| formula | symmetry | system | functional | WF [eV] |
|---|---|---|---|---|
| Ni3Sn-type La3Al | P63/mmc | (0001) surface, 8.1 Å film | TM | 3.27 |